DFT-r2SCAN run on Ca₃CuPd₃ [Cmcm] finished: G = 24.6 GPa, Young's modulus E = 65.5 GPa, Poisson's ratio = 0.33, mass density = 5.55 g/cm3, inverse volume compressibility = 64.8 GPa, universal elastic anisotropy index = 0.14
DFT-r2SCAN run on InNiSn [F-43m] finished: G = 46.0 GPa, Young's modulus E = 119 GPa, Poisson's ratio = 0.29, mass density = 8.27 g/cm3, inverse volume compressibility = 96.3 GPa, universal elastic anisotropy index = 0.03
r2SCAN+rVV10 run on IrTeY₂ [R3m] finished: G = 34.6 GPa, Young's modulus E = 90.6 GPa, Poisson's ratio = 0.31, mass density = 7.83 g/cm3, inverse volume compressibility = 78.7 GPa, universal elastic anisotropy index = 0.35
DFT-r2SCAN run on AsBa₂OPZn₂ [Cm] finished: G = 34.5 GPa, Young's modulus E = 86.5 GPa, Poisson's ratio = 0.25, mass density = 5.65 g/cm3, inverse volume compressibility = 57.6 GPa, universal elastic anisotropy index = 0.44
DFT-r2SCAN run on Sc3As2S [Immm] finished: G = 66.5 GPa, Young's modulus E = 162 GPa, Poisson's ratio = 0.22, mass density = 4.47 g/cm3, inverse volume compressibility = 95.4 GPa, universal elastic anisotropy index = 0.35
DFT-r2SCAN run on B19 PtV [Pmma] finished: G = 120 GPa, Young's modulus E = 305 GPa, Poisson's ratio = 0.27, mass density = 14.2 g/cm3, inverse volume compressibility = 223 GPa, universal elastic anisotropy index = 0.39
DFT-r2SCAN run on Fe₃Rh₄Sc [P4/mmm] finished: G = 77.6 GPa, Young's modulus E = 205 GPa, Poisson's ratio = 0.32, mass density = 9.18 g/cm3, inverse volume compressibility = 192 GPa, universal elastic anisotropy index = 0.15
DFT-r2SCAN run on NPS₂Y₄ [P2/m] finished: G = 71.8 GPa, Young's modulus E = 175 GPa, Poisson's ratio = 0.22, mass density = 4.83 g/cm3, inverse volume compressibility = 105 GPa, universal elastic anisotropy index = 0.39
DFT-r2SCAN run on ordered CoGa₀.₅Al₀.₅ [Fm-3m] finished: G = 118 GPa, Young's modulus E = 289 GPa, Poisson's ratio = 0.23, mass density = 7.74 g/cm3, inverse volume compressibility = 178 GPa, universal elastic anisotropy index = 0.31
DFT-r2SCAN run on B₃Ba₅CNO₉ [C222₁] finished: G = 22.4 GPa, Young's modulus E = 60.4 GPa, Poisson's ratio = 0.35, mass density = 4.77 g/cm3, inverse volume compressibility = 65.9 GPa, universal elastic anisotropy index = 0.32
DFT-r2SCAN run on Lu2(CN2)3 [R32] finished: G = 28.5 GPa, Young's modulus E = 77.4 GPa, Poisson's ratio = 0.36, mass density = 4.68 g/cm3, inverse volume compressibility = 73.4 GPa, universal elastic anisotropy index = 2.1
DFT-r2SCAN run on Al₂GaS₆Sc [C2/c] finished: G = 29.7 GPa, Young's modulus E = 78.8 GPa, Poisson's ratio = 0.33, mass density = 2.95 g/cm3, inverse volume compressibility = 73.7 GPa, universal elastic anisotropy index = 2.2
r2SCAN+rVV10 run on C₁₂H₆N₂O₂S₂ [P2₁/c] finished: G = 7.9 GPa, Young's modulus E = 20.6 GPa, Poisson's ratio = 0.30, mass density = 1.71 g/cm3, inverse volume compressibility = 15.0 GPa, universal elastic anisotropy index = 7.1
DFT-r2SCAN run on Co₂EuGa₃ [Cmcm] finished: G = 51.3 GPa, Young's modulus E = 130 GPa, Poisson's ratio = 0.27, mass density = 7.94 g/cm3, inverse volume compressibility = 92.2 GPa, universal elastic anisotropy index = 0.34
DFT-r2SCAN run on ScCu2Zn4 [I4/mmm] finished: G = 53.0 GPa, Young's modulus E = 137 GPa, Poisson's ratio = 0.30, mass density = 7.24 g/cm3, inverse volume compressibility = 112 GPa, universal elastic anisotropy index = 0.33
DFT-r2SCAN run on TlC3H2Se [P-1] finished: G = 8.2 GPa, Young's modulus E = 21.3 GPa, Poisson's ratio = 0.29, mass density = 4.84 g/cm3, inverse volume compressibility = 15.6 GPa, universal elastic anisotropy index = 2.1
DFT-r2SCAN run on B₄MgV [P6/mmm] finished: G = 178 GPa, Young's modulus E = 410 GPa, Poisson's ratio = 0.15, mass density = 3.76 g/cm3, inverse volume compressibility = 190 GPa, universal elastic anisotropy index = 0.99
DFT-r2SCAN run on AsFe₂NY [Cmcm] finished: G = 73.1 GPa, Young's modulus E = 186 GPa, Poisson's ratio = 0.27, mass density = 6.83 g/cm3, inverse volume compressibility = 134 GPa, universal elastic anisotropy index = 0.12
DFT-r2SCAN run on BiIn₆Mg₅ [Immm] finished: G = 9.7 GPa, Young's modulus E = 27.1 GPa, Poisson's ratio = 0.40, mass density = 5.89 g/cm3, inverse volume compressibility = 45.9 GPa, universal elastic anisotropy index = 1.2
DFT-r2SCAN run on LuNa₅O₁₆W₄ [I4₁/a] finished: G = 23.3 GPa, Young's modulus E = 61.7 GPa, Poisson's ratio = 0.32, mass density = 5.87 g/cm3, inverse volume compressibility = 57.4 GPa, universal elastic anisotropy index = 0.22
DFT-r2SCAN run on MnPd₁₁ [Immm] finished: G = 60.8 GPa, Young's modulus E = 164 GPa, Poisson's ratio = 0.35, mass density = 11.4 g/cm3, inverse volume compressibility = 177 GPa, universal elastic anisotropy index = 0.94
r2SCAN+U run on Ca2ScMoO6 [P21/c] finished: G = 86.4 GPa, Young's modulus E = 221 GPa, Poisson's ratio = 0.28, mass density = 4.37 g/cm3, inverse volume compressibility = 164 GPa, universal elastic anisotropy index = 0.11
DFT-r2SCAN run on Ca₂Si₄YZn₄ [Immm] finished: G = 57.0 GPa, Young's modulus E = 137 GPa, Poisson's ratio = 0.21, mass density = 4.31 g/cm3, inverse volume compressibility = 76.5 GPa, universal elastic anisotropy index = 0.13
DFT-r2SCAN run on Au₆CaLa₂ [P6/mmm] finished: G = 11.8 GPa, Young's modulus E = 33.7 GPa, Poisson's ratio = 0.43, mass density = 11.6 g/cm3, inverse volume compressibility = 66.8 GPa, universal elastic anisotropy index = 4.2